Calculated properties

With MACE-MPA-0 (machine-learned potential), we obtain for Na₅AuAs₂ (R3̄m, #166) an elastic constant C44 of 4.16 GPa, a VRH Poisson's ratio of 0.356, a longitudinal acoustic velocity (polycrystalline average) of 3.317 km/s, an aggregate shear-wave velocity V_S of 1.569 km/s and a Debye temperature derived from elastic moduli of 182.9 K. Calculations on NaInPH (P6₃mc, #186) with PET-MAD-S 1.6 (machine-learned potential) yield an elastic constant C44 of 18.38 GPa, a VRH Poisson's ratio of 0.219, a longitudinal acoustic velocity (polycrystalline average) of 4.216 km/s, an aggregate shear-wave velocity V_S of 2.528 km/s and a Debye temperature derived from elastic moduli of 306.2 K. With PBEsol, we obtain for Li₃Ge (Fm3̄m, #225) an elastic constant C44 of 46.48 GPa and a VRH Poisson's ratio of 0.205. With MACE-MPA-0 (machine-learned potential), we obtain for ZnWN₂ (P6₃mc, #186) an elastic constant C44 of 38.78 GPa, a VRH Poisson's ratio of 0.348, a longitudinal acoustic velocity (polycrystalline average) of 5.689 km/s, an aggregate shear-wave velocity V_S of 2.749 km/s and a Debye temperature derived from elastic moduli of 417.3 K. Calculations on NbAg2 (P6/mmm) with MACE-MPA-0 (machine-learned potential) yield an elastic constant C44 of 18.60 GPa, a VRH Poisson's ratio of 0.337, a longitudinal acoustic velocity (polycrystalline average) of 3.931 km/s, an aggregate shear-wave velocity V_S of 1.950 km/s and a Debye temperature derived from elastic moduli of 250.0 K. With MACE-MPA-0 (machine-learned potential), we obtain for Cu₅Zn₄In (P4/mmm, #123) an elastic constant C44 of 52.29 GPa and a VRH Poisson's ratio of 0.380. Calculations on Sr₂AuO₂I (R3̄m, #166) (fixed Ba₂AuO₂I cell) with MACE-MPA-0 (machine-learned potential) yield an elastic constant C44 of 3.98 GPa, a VRH Poisson's ratio of 0.310, a longitudinal acoustic velocity (polycrystalline average) of 2.543 km/s, an aggregate shear-wave velocity V_S of 1.334 km/s and a Debye temperature derived from elastic moduli of 143.1 K. Experimentally, Fe (Im-3m) has a longitudinal speed of sound of 5.97 km/s (polycrystal, Armco iron, commercial purity), a transverse speed of sound of 3230 m/s (from measured elastic properties) and a Debye temperature of 464 K (300 K, from elastic constants). Experimentally, Fe (α, Im-3m) has a Poisson's ratio of 0.29 (298 K). Calculations on hcp Fe (P63/mmc) with SevenNet-0 (machine-learned potential) yield an elastic constant C44 of 93.35 GPa, a VRH Poisson's ratio of 0.322, a longitudinal acoustic velocity (polycrystalline average) of 5.410 km/s, an aggregate shear-wave velocity V_S of 2.774 km/s and a Debye temperature derived from elastic moduli of 425.8 K. With SevenNet-0 (machine-learned potential), we obtain for BaCaSbBr (R3̄m, #166) an elastic constant C44 of 15.32 GPa, a VRH Poisson's ratio of 0.363, a longitudinal acoustic velocity (polycrystalline average) of 3.216 km/s, an aggregate shear-wave velocity V_S of 1.492 km/s and a Debye temperature derived from elastic moduli of 147.2 K. With MACE-MPA-0 (machine-learned potential), we obtain for Pb₂LaTaO₆ (R3̄, #148) an elastic constant C44 of 41.29 GPa, a VRH Poisson's ratio of 0.345, a longitudinal acoustic velocity (polycrystalline average) of 4.075 km/s, an aggregate shear-wave velocity V_S of 1.982 km/s and a Debye temperature derived from elastic moduli of 263.2 K. Calculations on RhCo₃Ag₃Cu (P4̄m2, #115) with PET-OMat-S (machine-learned potential) yield an elastic constant C44 of 53.29 GPa and a VRH Poisson's ratio of 0.411. With PET-OMat-S (machine-learned potential), we obtain for YAuSi (P6₃/mmc, #194) (fixed YCuSi cell) an elastic constant C44 of 73.11 GPa, a VRH Poisson's ratio of 0.307, a longitudinal acoustic velocity (polycrystalline average) of 5.145 km/s, an aggregate shear-wave velocity V_S of 2.714 km/s and a Debye temperature derived from elastic moduli of 341.4 K. With MACE-MPA-0 (machine-learned potential), we obtain for LaAu2ZnGe (P4/nmm) an elastic constant C44 of 25.96 GPa, a VRH Poisson's ratio of 0.383, a longitudinal acoustic velocity (polycrystalline average) of 3.317 km/s, an aggregate shear-wave velocity V_S of 1.446 km/s and a Debye temperature derived from elastic moduli of 175.1 K. With MACE-MPA-0+D3(BJ) (machine-learned potential), we obtain for ordered PbZnS₁.₅Se₀.₅ (R3m, #160) an elastic constant C44 of 33.34 GPa, a VRH Poisson's ratio of 0.378, a longitudinal acoustic velocity (polycrystalline average) of 3.719 km/s, an aggregate shear-wave velocity V_S of 1.647 km/s and a Debye temperature derived from elastic moduli of 200.2 K. With PET-OMat-S (machine-learned potential), we obtain for LaCoNb2O7Br (P4/mmm) an elastic constant C44 of 25.27 GPa, a VRH Poisson's ratio of 0.342, a longitudinal acoustic velocity (polycrystalline average) of 6.151 km/s, an aggregate shear-wave velocity V_S of 3.018 km/s and a Debye temperature derived from elastic moduli of 404.8 K. Calculations on Cs₂WF₅ (P4/mmm, #123) with PET-OMat-S (machine-learned potential) yield an elastic constant C44 of 5.66 GPa, a highest zone-center phonon frequency of the computed cell of 569.9 cm^-1, a VRH Poisson's ratio of 0.288, a longitudinal acoustic velocity (polycrystalline average) of 2.667 km/s, an aggregate shear-wave velocity V_S of 1.454 km/s and a Debye temperature derived from elastic moduli of 165.2 K. With r2SCAN, we obtain for LiScRhPt (F-43m) an elastic constant C44 of 57.47 GPa, a VRH Poisson's ratio of 0.347, a longitudinal acoustic velocity (polycrystalline average) of 4.432 km/s, an aggregate shear-wave velocity V_S of 2.143 km/s and a Debye temperature derived from elastic moduli of 291.4 K. Calculations on Lu₂AsTe (P6₃/mmc, #194) (fixed Sc₂AsTe cell) with MACE-MPA-0 (machine-learned potential) yield an elastic constant C44 of 85.27 GPa, a VRH Poisson's ratio of 0.287, a longitudinal acoustic velocity (polycrystalline average) of 4.328 km/s, an aggregate shear-wave velocity V_S of 2.364 km/s and a Debye temperature derived from elastic moduli of 276.4 K. With MACE-MPA-0 (machine-learned potential), we obtain for SrCd₄Mg (P4/mmm, #123) an elastic constant C44 of 17.61 GPa and a VRH Poisson's ratio of 0.345. Calculations on IrAgNi₂Al₄ (I4mm, #107) with PET-OMat-S (machine-learned potential) yield an elastic constant C44 of 89.05 GPa, a VRH Poisson's ratio of 0.362, a longitudinal acoustic velocity (polycrystalline average) of 5.130 km/s, an aggregate shear-wave velocity V_S of 2.389 km/s and a Debye temperature derived from elastic moduli of 335.2 K. Calculations on Ir2CoAl3 (P4/mmm) with MACE-MPA-0 (machine-learned potential) yield an elastic constant C44 of 129.4 GPa, a VRH Poisson's ratio of 0.289, a longitudinal acoustic velocity (polycrystalline average) of 5.957 km/s, an aggregate shear-wave velocity V_S of 3.247 km/s and a Debye temperature derived from elastic moduli of 458.7 K. Calculations on LaScGeN₂O₂ (P3m1, #156) with MACE-MPA-0 (machine-learned potential) (remark: doubtful: the cell is unstable against strain in DFT) yield an elastic constant C44 of 9.16 GPa and a VRH Poisson's ratio of 0.402. Calculations on Y₂CS (R3̄m, #166) with PET-MAD-S 1.6 (machine-learned potential) yield an elastic constant C44 of 81.11 GPa, a VRH Poisson's ratio of 0.191, a longitudinal acoustic velocity (polycrystalline average) of 6.463 km/s, an aggregate shear-wave velocity V_S of 3.994 km/s and a Debye temperature derived from elastic moduli of 490.3 K. Calculations on RhCo₆Pt (P6̄m2, #187) with PET-OMat-S (machine-learned potential) yield an elastic constant C44 of 80.68 GPa, a VRH Poisson's ratio of 0.198, a longitudinal acoustic velocity (polycrystalline average) of 4.477 km/s, an aggregate shear-wave velocity V_S of 2.748 km/s and a Debye temperature derived from elastic moduli of 395.1 K.